Simulation summary

Calculations on CGa4Cl6O [R3m] (at 1 GPa) with G0W0+BSE yield an electron–hole binding energy of the lowest direct excitonic state of 1.096 eV, an energy of the first bright exciton of 3.917 eV and a refractive index at 589 nm including excitonic effects of 2.022.
Calculations on lithium niobite (NbLiO2) (-1.5% uniaxial strain along [1-100]) with r2SCAN yield an electron effective mass of 1.44 m0.